[hybrid DFT (HSE06)] CoMgO3(10-11) surface in R-3, no. 148, 8.1 Å thick film: max. atomic spin moment ms = 2.199 μB
[GAM] AgCu5P in P4/mmm, neutral Cu-on-P antisite, 28-atom cell, from the pure elements (remark: doubtful: it includes the strain energy of another functional's geometry): defect formation energy = 1.5 eV
[HSE06+D3(BJ)] SbGaTe3 in P-1, no. 2, neutral gallium on the tellurium site (site 3 of 3), supercell size: 30 atoms, reference: pure elements (remark: doubtful: it includes the strain energy of another functional's geometry): defect formation energy = 0.9 eV
[DFT (PBEsol)] SnZn3Y4 in R-3m, no. 166, yttrium-site erbium (next to 1 Sn, 6 Y and 7 Zn), site fraction 1/16: a-axis length = 5.037 angstrom, lattice parameter c = 24.91 angstrom, average of the 14 shortest interatomic distances from the doping site = 3.263 angstrom, lattice volume change on a per-atom basis = 0.006 %
[PBEsol+DMFT] CaPdPtGe2 in I-4m2, neutral Ca vacancy, 25-atom cell: maximum PM-phase persistent d-shell moment = 0.014 μB, largest equal-time local magnetic moment of any d shell = 0.715 μB
[hybrid DFT (HSE06)] HgCd3S4 in P-4m2, no. 115, sulfur-site iodine (next to 4 Cd), site fraction 1/16: theoretical largest Eg near the Fermi energy = 1.442 eV, theoretical energy gap between occupied and unoccupied states = 0.000 eV
[DFT (r2SCAN)] Zn4AgSr5(110) surface in P4/mmm, no. 123, 8.1 Å thick film: workfunction = 2.7 eV
[DFT (LDA)] Ca5Ge3O in Fmmm, In substituting for Ge (site 3 of 3), 1 in 12 (remark: doubtful: it includes the strain energy of another functional's geometry): ΔE_sub = 0.5 eV
[DFT (PBEsol)] Ti3Pd4In2 in P-3m1: bulk modulus B0 = 153 GPa
[hybrid DFT (HSE06)] Zn5AuPd4(110) surface in P4/mmm, no. 123, 8.1 Å thick film: theoretical energy gap = 0.0 eV
[r2SCAN+rVV10] AlB2-type HfB2 in P6/mmm, Rh substituting for Hf, 1 in 8: ΔE_sub = 4.5 eV
[DFT (r2SCAN)] ZnPt2RhSc4 in R-3m, no. 166: mean atomic volume = 18 Å³/atom
[DFT (PBEsol)] HgGeSe(010) surface in P2_1/m, no. 11, 7.9 Å thick film: average nearest-neighbour interatomic distance = 2.695 angstrom, film thickness (nucleus to nucleus) = 6.601 angstrom, minimum distance between any two atoms = 2.586 angstrom
[DFT (r2SCAN)] Rb2Au2SeTe in Amm2: formation energy = -0.8 eV/atom
[vdW-DF-cx] AuTi2(001) surface in I4/mmm, no. 139, 5.6 Å thick film: N(E) within ~0.2 eV of EF = 2.458 states/eV per atom
[HISS] PdFeLa2O6(11-20) surface in R-3, no. 148, 5.6 Å thick film (remark: not the ground state): net spin moment = 0.4 Bohr magnetons per atom
[hybrid DFT (HSE06)] alpha-Ga2O3 in R-3c, As substituting for Ga, 1 in 16: theoretical largest Eg near the Fermi energy = 2.832 eV, theoretical energy gap between occupied and unoccupied states = 2.832 eV; vs measured: undoped Ga2O3 (α, corundum, R-3c): band gap = 5.1 eV
[DFT (r2SCAN)] PdZrHfMg in P4mm, no. 99, hafnium-site tantalum, site fraction 1/8: N(E) within ~0.4 eV of EF = 0.552 states/eV per atom
[hybrid DFT (HSE06)] Fe4Mn(0001) surface in R-3m, no. 166, 4.0 Å thick film (remark: doubtful: it includes the strain energy of another functional's geometry): γ_surf = 2.2 J m-2
[r2SCAN+SOC] Ga3Rh4Sc in R-3m, no. 166, neutral scandium vacancy, periodic cell with 32 atoms: N(E) within ~0.4 eV of EF = 0.214 states/eV per atom
[hybrid DFT (HSE06)] Y2SSeH2(11-20) surface in P-3m1, no. 164, 5.6 Å thick film: ionization potential (IP) = 5.4 eV
[EAM (force field)] CuNi3Co3 in P6_3/m, no. 176: elastic stiffness coefficient c44 = 57.29 GPa, νH = 0.317, longitudinal wave velocity of the polycrystalline aggregate = 5.424 km/s, speed of sound (shear waves, polycrystal) = 2.806 km/s, elastic-constant Debye temperature TD = 418.6 K
[DFT (PBEsol)] CuIrS2 in C2/m, (100) surface, 5.8 Å film (remark: doubtful: the cells may differ in a second way, such as a distortion that only some of them made, so their differences needn't come from the stated change): ionization potential (IP) = 4.4 eV
[HISS] AgNi2Co3(11-20) surface in P-6m2, no. 187, 7.6 Å thick film: theoretical energy gap = 0.0 eV
[hybrid DFT (HSE06)] foordite (Nb2SnO6), (001) face, 11.1 Å thick film: theoretical direct gap Eg,dir = 3.255 eV
[r2SCAN+D3(BJ)-ATM] SrBi2O6 in P-31m, Ge substituting for Bi, 1 in 6: total magnetic moment per cell = 1 μB, max. atomic spin moment ms = 0.153 μB
[DFT (PBEsol)] MnSbTe(001) surface in P2_1/c, no. 14, 11.8 Å thick film: average nearest-neighbour interatomic distance = 2.529 angstrom, film thickness (nucleus to nucleus) = 10.18 angstrom, minimum distance between any two atoms = 2.485 angstrom
[DFT (r2SCAN)] ZnMg3Ba4 in P4/mmm, no. 123, neutral zinc on the magnesium site (next to 8 Ba and 6 Mg), periodic cell with 32 atoms: mean radial displacement of the defect's first coordination shell (positive outward) = -0.060 angstrom, largest host-atom relaxation distance = 0.127 angstrom
[DFT (PBEsol)] GaAl2PN2 in C2, no. 5: N(E) within ~0.4 eV of EF = 0.110 states/eV per atom, enthalpy of mixing ΔH_mix from the Immm end members Al2GaP3 and Al2GaN3 = 278.3 meV/atom
[WC] Al6AuBa in P4/mmm, no. 123, neutral aluminum vacancy (9-fold site), supercell size: 32 atoms, reference: pure elements (remark: doubtful: it includes the strain energy of another functional's geometry): defect formation energy = 1.6 eV
[DFT (PBEsol)] Ni8N(111) surface in Fm-3m, no. 225, 4.1 Å thick film: workfunction = 5.3 eV
[r2SCAN+rVV10] B20 NiSi(001) surface in P2_13, no. 198, 4.5 Å thick film (remark: doubtful): N(E) within ~0.2 eV of EF = 0.396 states/eV per atom